DFT results

RPBE gives W diffusion along the coincidence interface of Ru(0001) with Ti(0001) (CSL-type match of 16:13 surface cells, in-plane rotation 13.9°, Ti strain 2.2% and 2.2%) (remark: the same calculation in r2SCAN missed its lab check; an idealized interface; metastable, as the host can rebuild around the defect) a W_Ru–V_Ru pair migration barrier along [2-1-10] of 1.79 eV, a W_Ru–V_Ru pair migration barrier along [01-10] of 1.79 eV, a W interstitial(cy) migration barrier along [2-1-10] of 3.00 eV and a W interstitial(cy) migration barrier along [01-10] of 3.00 eV.